FeAlF6 (P-31c) by r2SCAN+U => ratio of bulk modulus to shear modulus 1.07, longitudinal speed of sound 6.01 km s⁻¹, shear wave velocity 3.88 km s⁻¹, Debye velocity 4.25 km s⁻¹, T_D 569 K, theoretical minimum κ_L 1.5 W/(m·K)
CaLa8Ir4 (C2/m) by DFT-r2SCAN (remark: metallic, and in good metals electrons carry most of the heat) => ratio of bulk modulus to shear modulus 2.55, longitudinal speed of sound 2.75 km s⁻¹, shear wave velocity 1.40 km s⁻¹, Debye velocity 1.56 km s⁻¹, T_D 142 K, theoretical minimum κ_L 0.29 W/(m·K)
ordered CaTe0.75S0.25 (P2/c) by r2SCAN+rVV10 => ratio of bulk modulus to shear modulus 1.50, longitudinal speed of sound 4.62 km s⁻¹, shear wave velocity 2.74 km s⁻¹, Debye velocity 3.04 km s⁻¹, T_D 292 K, theoretical minimum κ_L 0.59 W/(m·K)
Y8As3PTe4 (R-3m) by r2SCAN+rVV10 (remark: metallic, and in good metals electrons carry most of the heat) => ratio of bulk modulus to shear modulus 1.56, longitudinal speed of sound 4.91 km s⁻¹, shear wave velocity 2.89 km s⁻¹, Debye velocity 3.20 km s⁻¹, T_D 320 K, theoretical minimum κ_L 0.67 W/(m·K)
MgTi2Pd9 (P4/mmm) by DFT-r2SCAN (remark: metallic, and in good metals electrons carry most of the heat) => ratio of bulk modulus to shear modulus 2.51, longitudinal speed of sound 5.13 km s⁻¹, shear wave velocity 2.62 km s⁻¹, Debye velocity 2.93 km s⁻¹, T_D 355 K, theoretical minimum κ_L 0.95 W/(m·K)
CrMnP (P-62m) by DFT-r2SCAN (remark: metallic, and in good metals electrons carry most of the heat) => ratio of bulk modulus to shear modulus 1.33, longitudinal speed of sound 5.31 km s⁻¹, shear wave velocity 3.25 km s⁻¹, Debye velocity 3.59 km s⁻¹, T_D 448 K, theoretical minimum κ_L 1.2 W/(m·K)
Sr3Co2O4Cl2 (I4/mmm) by r2SCAN+U => ratio of bulk modulus to shear modulus 1.69, longitudinal speed of sound 5.23 km s⁻¹, shear wave velocity 3.01 km s⁻¹, Debye velocity 3.34 km s⁻¹, T_D 392 K, theoretical minimum κ_L 0.97 W/(m·K)
GdPt2Si2 (P4/nmm) by DFT-r2SCAN (remark: metallic, and in good metals electrons carry most of the heat) => ratio of bulk modulus to shear modulus 3.60, longitudinal speed of sound 4.41 km s⁻¹, shear wave velocity 1.99 km s⁻¹, Debye velocity 2.24 km s⁻¹, T_D 258 K, theoretical minimum κ_L 0.70 W/(m·K)
LaCoS3 (Pnma) by DFT-r2SCAN => ratio of bulk modulus to shear modulus 1.92, longitudinal speed of sound 5.61 km s⁻¹, shear wave velocity 3.11 km s⁻¹, Debye velocity 3.47 km s⁻¹, T_D 390 K, theoretical minimum κ_L 0.94 W/(m·K)
BaZn2P2 (Pnma) by DFT-r2SCAN => ratio of bulk modulus to shear modulus 1.61, longitudinal speed of sound 4.88 km s⁻¹, shear wave velocity 2.85 km s⁻¹, Debye velocity 3.16 km s⁻¹, T_D 340 K, theoretical minimum κ_L 0.77 W/(m·K)
Ba2P7Cl (P21/m) by r2SCAN+rVV10 => ratio of bulk modulus to shear modulus 2.02, longitudinal speed of sound 4.02 km s⁻¹, shear wave velocity 2.20 km s⁻¹, Debye velocity 2.45 km s⁻¹, T_D 248 K, theoretical minimum κ_L 0.54 W/(m·K)
Na2Sn2Ge2O7 (P-3) by DFT-r2SCAN => ratio of bulk modulus to shear modulus 1.80, longitudinal speed of sound 4.43 km s⁻¹, shear wave velocity 2.50 km s⁻¹, Debye velocity 2.78 km s⁻¹, T_D 336 K, theoretical minimum κ_L 0.86 W/(m·K)
AgAu5Bi (P4/mmm) by DFT-r2SCAN (remark: metallic, and in good metals electrons carry most of the heat) => ratio of bulk modulus to shear modulus 5.88, longitudinal speed of sound 2.94 km s⁻¹, shear wave velocity 1.09 km s⁻¹, Debye velocity 1.24 km s⁻¹, T_D 135 K, theoretical minimum κ_L 0.38 W/(m·K)
Gd2Be2GeO7 (P-421m) by DFT-r2SCAN => ratio of bulk modulus to shear modulus 1.91, longitudinal speed of sound 6.59 km s⁻¹, shear wave velocity 3.66 km s⁻¹, Debye velocity 4.08 km s⁻¹, T_D 543 K, theoretical minimum κ_L 1.5 W/(m·K)
Ba8Pt3P (R-3m) by r2SCAN+rVV10 (remark: metallic, and in good metals electrons carry most of the heat) => ratio of bulk modulus to shear modulus 2.64, longitudinal speed of sound 2.14 km s⁻¹, shear wave velocity 1.07 km s⁻¹, Debye velocity 1.20 km s⁻¹, T_D 100 K, theoretical minimum κ_L 0.19 W/(m·K)
MgTi4S8 (R-3m) by DFT-r2SCAN (remark: metallic, and in good metals electrons carry most of the heat) => ratio of bulk modulus to shear modulus 1.38, longitudinal speed of sound 5.71 km s⁻¹, shear wave velocity 3.46 km s⁻¹, Debye velocity 3.83 km s⁻¹, T_D 425 K, theoretical minimum κ_L 0.98 W/(m·K)
CsNpSe3 (Pm-3m) by r2SCAN+rVV10 (remark: metallic, and in good metals electrons carry most of the heat) => ratio of bulk modulus to shear modulus 1.83, longitudinal speed of sound 3.59 km s⁻¹, shear wave velocity 2.02 km s⁻¹, Debye velocity 2.24 km s⁻¹, T_D 209 K, theoretical minimum κ_L 0.41 W/(m·K)
AsTe3 (Cmmm) by r2SCAN+rVV10 (remark: metallic, and in good metals electrons carry most of the heat) => ratio of bulk modulus to shear modulus 4.53, longitudinal speed of sound 3.50 km s⁻¹, shear wave velocity 1.45 km s⁻¹, Debye velocity 1.64 km s⁻¹, T_D 160 K, theoretical minimum κ_L 0.38 W/(m·K)
Sr7Ca5 (Cmmm) by DFT-r2SCAN (remark: metallic, and in good metals electrons carry most of the heat) => ratio of bulk modulus to shear modulus 1.92, longitudinal speed of sound 3.28 km s⁻¹, shear wave velocity 1.82 km s⁻¹, Debye velocity 2.02 km s⁻¹, T_D 163 K, theoretical minimum κ_L 0.28 W/(m·K)
NbRhZn (P-62m) by DFT-r2SCAN (remark: metallic, and in good metals electrons carry most of the heat) => ratio of bulk modulus to shear modulus 3.24, longitudinal speed of sound 5.38 km s⁻¹, shear wave velocity 2.52 km s⁻¹, Debye velocity 2.83 km s⁻¹, T_D 342 K, theoretical minimum κ_L 0.95 W/(m·K)
Yb2O2(CN2) (P-3m1) by DFT-r2SCAN => ratio of bulk modulus to shear modulus 5.87, longitudinal speed of sound 4.69 km s⁻¹, shear wave velocity 1.75 km s⁻¹, Debye velocity 1.99 km s⁻¹, T_D 250 K, theoretical minimum κ_L 0.82 W/(m·K)
CaLaMg4 (F-43m) by DFT-r2SCAN (remark: metallic, and in good metals electrons carry most of the heat) => ratio of bulk modulus to shear modulus 1.54, longitudinal speed of sound 4.88 km s⁻¹, shear wave velocity 2.88 km s⁻¹, Debye velocity 3.19 km s⁻¹, T_D 312 K, theoretical minimum κ_L 0.64 W/(m·K)
NiMn2Te4 (Fd-3m) by DFT-r2SCAN (remark: metallic, and in good metals electrons carry most of the heat) => ratio of bulk modulus to shear modulus 2.47, longitudinal speed of sound 3.53 km s⁻¹, shear wave velocity 1.81 km s⁻¹, Debye velocity 2.03 km s⁻¹, T_D 206 K, theoretical minimum κ_L 0.46 W/(m·K)
BaSrZnS3 (Pnma) by r2SCAN+rVV10 => ratio of bulk modulus to shear modulus 1.73, longitudinal speed of sound 4.67 km s⁻¹, shear wave velocity 2.67 km s⁻¹, Debye velocity 2.96 km s⁻¹, T_D 302 K, theoretical minimum κ_L 0.65 W/(m·K)
Y2RhPt3Ge4 (P-4m2) by DFT-r2SCAN (remark: metallic, and in good metals electrons carry most of the heat) => ratio of bulk modulus to shear modulus 3.61, longitudinal speed of sound 4.40 km s⁻¹, shear wave velocity 1.98 km s⁻¹, Debye velocity 2.23 km s⁻¹, T_D 253 K, theoretical minimum κ_L 0.67 W/(m·K)
Sr2AlSn2 (Ibam) by DFT-r2SCAN (remark: metallic, and in good metals electrons carry most of the heat) => ratio of bulk modulus to shear modulus 2.20, longitudinal speed of sound 3.59 km s⁻¹, shear wave velocity 1.91 km s⁻¹, Debye velocity 2.14 km s⁻¹, T_D 198 K, theoretical minimum κ_L 0.40 W/(m·K)
La4MgCo (F-43m) by DFT-r2SCAN (remark: metallic, and in good metals electrons carry most of the heat) => ratio of bulk modulus to shear modulus 3.50, longitudinal speed of sound 3.04 km s⁻¹, shear wave velocity 1.38 km s⁻¹, Debye velocity 1.56 km s⁻¹, T_D 150 K, theoretical minimum κ_L 0.34 W/(m·K)
MnRuPtZn (F-43m) by DFT-r2SCAN (remark: metallic, and in good metals electrons carry most of the heat) => ratio of bulk modulus to shear modulus 2.18, longitudinal speed of sound 5.05 km s⁻¹, shear wave velocity 2.69 km s⁻¹, Debye velocity 3.01 km s⁻¹, T_D 373 K, theoretical minimum κ_L 1.0 W/(m·K)
Ti2Ni2SnSb (R3m) by DFT-r2SCAN (remark: metallic, and in good metals electrons carry most of the heat) => ratio of bulk modulus to shear modulus 1.87, longitudinal speed of sound 5.68 km s⁻¹, shear wave velocity 3.17 km s⁻¹, Debye velocity 3.53 km s⁻¹, T_D 407 K, theoretical minimum κ_L 1.0 W/(m·K)
La3Pd2Al9 (Immm) by DFT-r2SCAN (remark: metallic, and in good metals electrons carry most of the heat) => ratio of bulk modulus to shear modulus 1.54, longitudinal speed of sound 5.42 km s⁻¹, shear wave velocity 3.20 km s⁻¹, Debye velocity 3.54 km s⁻¹, T_D 386 K, theoretical minimum κ_L 0.88 W/(m·K)
CaY4Zn5 (P4/mmm) by DFT-r2SCAN (remark: metallic, and in good metals electrons carry most of the heat) => ratio of bulk modulus to shear modulus 1.61, longitudinal speed of sound 4.51 km s⁻¹, shear wave velocity 2.63 km s⁻¹, Debye velocity 2.91 km s⁻¹, T_D 305 K, theoretical minimum κ_L 0.67 W/(m·K)
TiZn2 (Fd-3m) by DFT-r2SCAN (remark: metallic, and in good metals electrons carry most of the heat) => ratio of bulk modulus to shear modulus 1.51, longitudinal speed of sound 5.79 km s⁻¹, shear wave velocity 3.43 km s⁻¹, Debye velocity 3.80 km s⁻¹, T_D 462 K, theoretical minimum κ_L 1.2 W/(m·K)